compound, space group, system, method, computed lowest direct bandgap [eV], expt.
LaBiO4 (lanthanum bismuth oxide), C2/c, "(001) surface, film 6.2 angstroms in thickness", BLYP, 1.133, -
Cs3K2AuAs2, R-3m, "(11-20) surface, 14.9 Å film", hybrid DFT (HSE06), 0.735, -
RbBr2Cl, Cm, "(010) surface, film 10.2 angstroms in thickness", DFT (r2SCAN), 2.271, -
ZnSe, R3m, -, HSEsol, 2.227, "ZnSe (zincblende, F-43m): band gap = 2.7 eV (298 K)"
NbSe2I2, C2/m, -, HSE12, 2.209, -
Hf2PtSe3Te3, Cm, "sheet, 1 layer", rVV10, 0.493, -
Hg2ZnTe3 (mercury zinc telluride), P3m1, "(11-20) surface, film 4.5 angstroms in thickness", hybrid DFT (HSE06), 2.262, -
Sn2Se3Te, Pmn2_1, "isolated sheet, 1 layer thick", HSE06+D3(BJ), 0.659, -
In3Al2P2As3, Imm2, "(100) surface, film 4.1 angstroms in thickness", HISS, 2.751, -
Ba2Se3 (barium selenide), I4_1md, "(110) surface, film 10.7 angstroms in thickness", DFT (r2SCAN), 1.365, -
KNaC2, Pnma, "(010) surface, 8.2 Å film", DFT-PBEsol, 3.598, -
KTlO2 (potassium thallium oxide), R-3m, "(11-20) surface, film 6.9 angstroms in thickness", hybrid DFT (HSE06), 2.913, -
InSeF, C2/m, -, rev-vdW-DF2, 1.297, -
Hf5S7Se3, Cm, "sheet, 1 layer", rVV10, 1.016, -
HfPt2S3Se3, Cm, "isolated sheet, 1 layer thick", HSE06+D3, 1.817, -
TlHfS2F, P21/m, -, HSE12, 2.511, -